Calculated properties

Sc3Ti3Rh4In6 (Amm2, #38) (constrained to the Hf3Sc3Rh4In6 lattice) was studied in DFT (PBEsol), where its theoretical bandgap energy equals 0.00 eV. MoWPt4 (C2/m) was studied in hybrid DFT (HSE06), where its theoretical bandgap energy equals 0.00 eV. Within r²SCAN+SOC, Ta2W3Mo2 (R-3m, #166) (+2% (0001) biaxial strain) is found to have a theoretical bandgap energy of 0.00 eV. MgHgCdTe3 (P3m1, #156) was studied in PBE0@PBE, where its theoretical bandgap energy equals 1.65 eV.